Computed values

[HSE06] NbAu4Ag (space group P4/mmm) (remark: doubtful: it includes the strain energy of another functional's geometry): heat of formation = -0.1 eV atom⁻¹
[HSE06] Pb5S2SeTe2 (space group #44): computed band gap = 0.8 eV
[BEEF-vdW] D022 NbPd3 (space group #139), yttrium-for-niobium substitution, 1 in 9: DOS near EF (about ±0.4 eV) = 0.499 states/eV per atom
[HSEsol] Cs2KI3, (11-20) film, about 10 Å thick ({110} on the underlying cubic axes), with Na for the outermost Cs: electron affinity (EA) = 2.2 eV
[HISS] Fe4Al3, (001) film, about 10 Å thick ({100} on the underlying cubic axes), with Ga for the outermost Al: DOS near EF (about ±0.2 eV) = 0.244 states/eV per atom, electron spin polarization in an energy window around EF = -28.75 %, maximum spin magnetic moment on a single atom = 2.934 μB
[PBEsol] Ca2CuGe2 (space group #12), (010) slab, 4.3 Å film: DOS near EF (about ±0.2 eV) = 0.724 states/eV per atom
[HSE06] V2MoAu (space group #129), (100) slab, 9.2 Å film (remark: doubtful: it includes the strain energy of another functional's geometry): specific surface energy = 2.4 J/m^2
[r²SCAN] Zr2PtPd5 (space group #55), neutral platinum-site vacancy, 32-atom cell, from the pure elements: formation energy E_f = 2.8 eV
[BEEF-vdW] Fe3CoPtNi3 (space group #69), neutral iron on the nickel site (site 3 of 3), 32-atom cell, from the pure elements (remark: doubtful: it includes the strain energy of another functional's geometry): formation energy E_f = 0.4 eV
[r²SCAN] Ru3CoNiAl5 (space group P4mm) (remark: doubtful: it includes the strain energy of another functional's geometry): heat of formation = -0.7 eV atom⁻¹
[r²SCAN] NaSrVF6 (space group #149), neutral fluorine-site vacancy, 27-atom cell, from the pure elements: formation energy E_f = 5.8 eV
[PBEsol] manganese disilicide (MnSi2), (001) film, about 15 Å thick, with Sn for the outermost Si: DOS near EF (about ±0.2 eV) = 0.554 states/eV per atom, electron spin polarization in an energy window around EF = 48.30 %, maximum spin magnetic moment on a single atom = 0.623 μB
[HSE06] Ni3CuS8 (space group R-3), Zn substituting for Ni, 1 in 6 (remark: doubtful: the cells may be in different spin or electronic states, so their differences needn't come from the stated change): DOS near EF (about ±0.4 eV) = 0.095 states/eV per atom
[r²SCAN+SOC] SrCaInN (space group #63), (001) slab, 4.9 Å film (remark: doubtful: it includes the strain energy of another functional's geometry): specific surface energy = 0.6 J/m^2
[WC] Rh3Ga2Al2 (space group R-3m), (0001) surface, 20.2 Å film: DOS near EF (about ±0.2 eV) = 0.488 states/eV per atom
[HSE06] cubic perovskite TlMnCl3 (space group Pm-3m), neutral Li interstitial, 30-atom cell, from the pure elements (remark: doubtful: it includes the strain energy of another functional's geometry): formation energy E_f = 0.4 eV